Measurements on unstrained MgF2 (P42/mnm) find a band gap of 12.2 eV. When sellaite (MgF2) (under biaxial strain of +2% in the (001) plane, other dimensions fixed) is calculated with HSE06@PBE, the computed smallest direct gap is 8.884 eV.

When monoclinic SnMoO5 in P21/m (+1.6% isotropic strain within the (001) plane) is calculated with rev-vdW-DF2, the energy relative to the unstrained cell is 4.839 meV/atom and the mean in-plane stress, positive in tension is 4.032 GPa.

We ran GGA-PBE on monoclinic KScCd2F8 in Cm (ε_[010] = -1.5%, uniaxial) and found that its lattice constant a is 17.76 Å, its lattice constant b is 4.062 Å, its lattice constant c is 6.618 Å, its density is 3.253 g/cm³, its mean distance to the nearest neighbour is 2.104 Å and its shortest distance from Sc to its first shell of neighbours is 1.933 Å.

We ran GGA-PBEsol on orthorhombic KSbCrO3 in Imm2 and found that its formation energy is -1.21 eV/atom.

When rhombohedral Lu2InGaO6 in R3 is calculated with SevenNet-l3i5 (machine-learned potential), the volume is 12.6 Å³/atom.

We ran PET-OMAD-S (machine-learned potential) on hexagonal LiNa2CuSe2 in P-6m2 and found that its volume is 19.7 Å³/atom.

We ran GGA-PBE on orthorhombic MgSnNb2O8 in Amm2 and found that its density is 4.457 g/cm³, its mean distance to the nearest neighbour is 1.927 Å, its lattice constant a is 6.379 Å, its lattice constant b is 5.689 Å, its lattice constant c is 9.378 Å and its mean distance from the Nb site to its 6 nearest neighbours is 2.027 Å.

We ran GGA-PBEsol on rhombohedral Sc2Y2AlN5 in R3m and found that its lattice constant a is 3.232 Å, its lattice constant c is 39.28 Å, its density is 5.114 g/cm³, its mean distance to the nearest neighbour is 2.252 Å, its shortest distance from Sc to its first shell of neighbours is 2.251 Å and its longest distance from Sc to its first shell of neighbours is 2.269 Å.